Computed values

Co3Cu4 [R3m], (11-20) surface, 6.2 Å film by GGA-PBEsol => work function 4.54 eV
Pt2Zn4AlSi(11-20) surface [P-6m2, #187], 10.4-Å-thick slab by r²SCAN+SOC => work function 4.77 eV
La3Pt2NiSn3(10-10) surface [P-62m, #189], 19.7-Å-thick slab by r²SCAN+rVV10 => work function 2.86 eV
Rh2Pd3 [R-3m], (0001) surface, 11.1 Å film by HSE => work function 5.07 eV